* MoPd4 [R-3m], (10-11) face, film thickness 7.1 Å: r2SCAN surface energy 1.98 J/m^2
* MgCdSe2 [P-4m2], Br substituting for Se, 1 in 16: PBEsol+D3(BJ) computed widest band gap in the vicinity of the Fermi level 1.323 eV, computed occupied-unoccupied gap 0.000 eV
* Ba2IrAl [R3m]: HSE06 volume 37.3 Å³ per atom
* Ti6Al2O [Fm-3m], neutral Al vacancy, 36-atom cell: LC-ωPBE (remark: doubtful) cell spin magnetic moment 3 Bohr magnetons
* Ag2Cu3 [P4/mmm]: PBEsol DOS near E_F (about ±0.2 eV) 0.305 states/eV per atom
* CsBH4 [F-43m], (001) face, film thickness 7.2 Å: r²SCAN+D3(BJ) IP 6.68 eV
* La2RhPt3Si4 [P-4m2], Ni on the Si site (site 3 of 3), 12.5% Ni substitution: PBEsol (remark: doubtful: the average over energy may be far from the value at the Fermi level itself, and can even change the other way) DOS near E_F (about ±0.4 eV) 0.544 states/eV per atom
* MgHg3S3Se [R3m], neutral Mg-on-Hg antisite (next to 3 S and 1 Se), 32-atom cell, from the pure elements: r²SCAN+SOC (remark: doubtful: it includes the strain energy of another functional's geometry) ΔE_f -2.62 eV
* InGa4Bi [P6/mmm], (11-20) surface, 4.7 Å film: HSE06 (remark: doubtful) DOS near E_F (about ±0.2 eV) 0.354 states/eV per atom
* Na2CdPbO4 [P2/m], Bi substituting for Pb, 1 in 4: MS-B86bl cell spin magnetic moment 0.944 Bohr magnetons, largest single-site spin moment (m_max) 0.166 Bohr magnetons
* BaNiF6, (11-20)-oriented film, roughly 11 Å in thickness, outermost F sites occupied by Br: PBEsol magnetic moment per atom 0.22 μB per atom
* Rh3Cu3S8 [R-3m]: r²SCAN+D3(BJ)-ATM formation energy from the elements -0.53 eV atom⁻¹
* PrBi2O4I [P4/mmm], neutral I vacancy, 32-atom cell: HISS cell spin magnetic moment 8.01 Bohr magnetons, largest single-site spin moment (m_max) 1.925 Bohr magnetons
* Pd4As [P-421c], (101) face, film thickness 7.6 Å: PBEsol DOS near E_F (about ±0.2 eV) 0.638 states/eV per atom
* WMoRh2 [Pmm2], neutral W-on-Rh antisite (site 2 of 2), 32-atom cell, from the pure elements: HSE06 (remark: doubtful: it includes the strain energy of another functional's geometry) ΔE_f 1.88 eV
* DyTiGe, (001)-oriented film, ca. 8 Å thick: PBEsol a-axis lattice constant 4.013 angstrom, mean nearest-neighbour (NN) spacing 2.791 angstrom, out-of-plane distance between the outermost atoms 5.196 angstrom
* Y4ZnC2Bi [P-6m2]: PBEsol DOS near E_F (about ±0.4 eV) 0.614 states/eV per atom
* WTiMo2Te8 [P-6m2]: HSE06 DOS near E_F (about ±0.4 eV) 0.120 states/eV per atom
* RuCo5Ni [R3m], (11-20) face, film thickness 6.3 Å: r2SCAN workfunction 4.49 eV
* RhPd7 [Fm-3m], neutral Rh vacancy, 32-atom host supercell, Rh-rich regime: PBEsol ΔE_f 1.36 eV
* YPdAl5 [P4/mmm], neutral Pd vacancy, 28 atoms per supercell: HSEsol DOS near E_F (about ±0.4 eV) 0.265 states/eV per atom
* Ca2VIr3 [P63/mmc], neutral vanadium vacancy, 36 atoms per supercell, pure elements as reference: AM05 (remark: doubtful: it includes the strain energy of another functional's geometry) ΔE_f 2.85 eV
* Hf3Cu [P4/mmm], (110) face, film thickness 8.8 Å: rev-vdW-DF2 computed electronic band gap 0.00 eV
* FePt3Cu2 [Cmmm]: EAM (force field) lowest q = 0 optical phonon frequency ν_opt (minus sign if imaginary) 71.41 cm-1